Q: What does GGA-PBEsol give for O3 Tl1 Y1 [R32, rhombohedral]?
A: The Voigt–Reuss–Hill shear modulus is 41.34 GPa, the VRH Young's modulus is 112.7 GPa, the elastic constant C11 is 220.5 GPa, the elastic constant C12 is 129.2 GPa and the elastic constant C13 is 100.1 GPa.

Q: What does PET-OMat-S (machine-learned potential) give for Cr2 Mn1 O6 Ti1 [R3, rhombohedral]?
A: The Voigt–Reuss–Hill shear modulus is 84.02 GPa, the VRH Young's modulus is 217.1 GPa, the elastic constant C11 is 304.4 GPa, the elastic constant C12 is 129.6 GPa, the elastic constant C13 is 112.8 GPa and the elastic constant C33 is 256.9 GPa.